Simulation summary

compound  space group  system  theory  result
HgGeO3  R-3  -  r2SCAN+rVV10  magnetic moment 0.0 μB/atom
AlWO4  C2/m  (20-1) surface plane  r²SCAN  surface energy γ 1.0 J/m^2